Simulation summary

At the HSE06+D3 level, CdAt2 [R-3m] (remark: without LO-TO splitting) shows a highest Γ-point phonon frequency of 121 1/cm.
At the vdW-DF2 level, ZnAs2Te [R3m] shows a V/N of 30 Å³ per atom.
According to r²SCAN+rVV10, Ge2S3Se [Pm] (+2% biaxial strain in the (100) plane) has a frequency of the lowest Γ-point optical mode (negative values denote imaginary frequencies) of 99.10 1/cm.
According to DFT-LDA, VWIrCu [Pmmm] has a formation enthalpy of -0.1 eV atom⁻¹.
According to DFT (PBEsol), Ba3Sn2PbO9 [P-3m1] has a formation enthalpy of -2.1 eV atom⁻¹.
At the PET-OMat-S (machine-learned potential) level, Li2SiSe3 [Cc] shows a V/N of 23 Å³ per atom.
At the DFT (r2SCAN) level, Cs2ThAu2Te4 [C2/m] shows a Voigt–Reuss–Hill shear modulus of 8.45 GPa, a Hill-averaged Young's modulus of 22.10 GPa, a Hill-averaged Poisson ratio of 0.307, a polycrystalline P-wave velocity of 2.146 km s⁻¹ and a polycrystalline transverse sound velocity of 1.131 km s⁻¹.
At the r²SCAN+D3(BJ) level, Br2ICl [C2/m] shows an effective mass of electrons of 1.51 mₑ.
At the PET-MAD-S 1.6 (machine-learned potential) level, Zr2TaIr [P42/mmc] shows a formation enthalpy of -0.5 eV atom⁻¹.
According to hybrid DFT (HSE06), PdAu2In [P4/mmm] (remark: without LO-TO splitting) has a highest Γ-point phonon frequency of 153 1/cm.
According to DFT (r2SCAN), FrBiN2 [Fd-3m] has a V/N of 27 Å³ per atom.
According to DFT-LDA, AlPbO3 [P-31m] has a V/N of 14 Å³ per atom.